Within r2SCAN, Sn on Cu sites at the (211) twin boundary in θ-CuAl2 (Cu substitutional site, 0.7 Å off the boundary plane, 1 solute/0.74 nm²) (remark: not checked against measurements; a lower, rearranged form isn't counted) is found to have a segregation energy from a substitutional site in bulk CuAl2 (negative if bound) of -0.38 eV.